{"formula": "SiBr2N(CH3)2 adsorbed on Si-terminated tetragonal MoSi2(112)", "xc": "optB88-vdW//rev-vdW-DF2", "remark": "the same calculation in rev-vdW-DF2 missed its lab check", "formation energy relative to CH4(g), NH3(g), SiH4(g), HBr(g) and H2(g) [eV]": -2.04}
{"formula": "low-density a-InGaZnO4 (ρ = 4.75 g/cm³)", "case": "O atom (bonded to 2 In and 1 Ga; 3.97 Å from the defect) at interstitial H (charge -1; as a hydroxyl; nearest metals Zn at 2.5 Å, In at 2.9 Å, Ga at 3.3 Å, Ga at 3.4 Å and Zn at 3.6 Å)", "xc": "r2SCAN", "remark": "such values missed their lab check; a learned potential made the glass; it may ionize in a larger cell; metals trap two of the electrons, and in HSE06 such forms are almost never as stable as charge +1", "C_Q(¹⁷O) [MHz]": 4.72, "asymmetry parameter η of the electric field gradient tensor": 0.74}
{"formula": "nickel disilicide (NiSi2)", "sg": "Fm-3m", "case": "Si-site C (C_Si)", "xc": "PBEsol + defect scattering theory", "remark": "not checked against measurements; the real crystal may never be dilute in its defects", "dρ_0/dc (c → 0) [μΩ cm per at.%]": 5.44}
{"formula": "zinc-blende SiC (3C, F-43m) with 3.7% As substitution on the C sublattice (1.8×10²¹ dopants/cm³)", "case": "periodic dopants in charge state q = 0, undoped lattice parameters from r2SCAN, w/o SOC", "xc": "HSE06 on r²SCAN geometries", "remark": "not checked against measurements", "electron–dopant scattering potential (rms matrix element × cell volume) for states 0.96 Å⁻¹ apart and 0.89 eV from the band edge [eV Å³]": 74}
{"formula": "the aqueous conversion of [YCl2(H2O)6]⁺ (dodecahedral, singlet) to [YCl2(H2O)4]⁺ (octahedral, singlet)", "case": "balanced by liquid water", "xc": "r²SCAN-D4/SMD//B3LYP-D4 with no outer waters", "remark": "not checked against measurements", "standard Gibbs energy change at 25 °C [kJ/mol]": 17.3}
{"formula": "the reaction CNH* → CN* + H* on Mo/N-terminated β-Mo2N(001)", "xc": "harmonic transition-state theory on RPBE//rev-vdW-DF2", "common logarithm of the rate constant of the back reaction in s⁻¹ per site, at 300 °C and unit coverages": 3.6}
{"formula": "La2C2Cl", "sg": "C2/c", "case": "r2SCAN-relaxed structure, b < c < a", "xc": "HSE06 + Boltzmann transport with a constant mean free path", "remark": "the same calculation in r2SCAN missed its lab check; the mean Hall coefficient's sign depends on the scattering that is assumed; so anisotropic that a polycrystal's value can lie far from the mean; numerically unsure, as it hardly conducts in one direction", "directional mean of the ordinary Hall coefficient for ω_cτ ≪ 1 at 295 K (R_H < 0 for electrons) [×10⁻¹⁰ m³/C]": 10.9}
{"formula": "hydroxylated anatase TiO2(001) surface (4.7 terminal OH/nm²)", "case": "Hf atom (in Cl3Hf; bonded to 3 Cl, and to 2 O of the surface) of the adsorbed product of the step O-H* + HfCl4 → O-HfCl3* + HCl, adsorption density 0.78 nm⁻²", "xc": "r²SCAN+rVV10", "remark": "the real surface's full reconstruction is left out; the product may have lower forms", "length of the shortest hafnium–chlorine bond [Å]": 2.34, "longest Hf–Cl bond length [Å]": 2.39, "min. Hf-O bond length (to surface) [Å]": 1.95, "longest Hf–O(surf) bond length [Å]": 2.18, "perpendicular height above the outermost heavy atom of the adsorbate-free substrate [Å]": 1.4}